First-principles data

HSE06 hybrid DFT gives TcSc6O12 (space group R-3) a largest magnitude of the magnetisation integrated over one Tc-centred atomic sphere of 0.57 μB.

HSE06 hybrid DFT gives VCaO3 (space group C2/c) a largest magnitude of the magnetisation integrated over one V-centred atomic sphere of 0.76 μB.

HSE06 hybrid DFT predicts that VGaF3 (space group Pm-3m) has a largest magnitude of the magnetisation integrated over one V-centred atomic sphere of 2.25 μB.

HSE06 hybrid DFT gives Sr3Cu2O4F2 (space group I4/mmm) a largest magnitude of the magnetisation integrated over one Cu-centred atomic sphere of 0.66 μB.

HSE06 hybrid DFT predicts that VLiRb2Br6 (space group C2/m) has a largest magnitude of the magnetisation integrated over one V-centred atomic sphere of 1.83 μB.

HSE06 hybrid DFT predicts that azurite Cu3(CO3)2(OH)2 has a largest magnitude of the magnetisation integrated over one Cu-centred atomic sphere of 0.76 μB.

HSE06 hybrid DFT gives NiAgLiF4 (space group Imma) a largest magnitude of the magnetisation integrated over one Ni-centred atomic sphere of 1.76 μB.

HSE06 hybrid DFT predicts that RbCoMoCl6 (space group C2) has a largest magnitude of the magnetisation integrated over one Co-centred atomic sphere of 2.68 μB and a largest magnitude of the magnetisation integrated over one Mo-centred atomic sphere of 2.12 μB.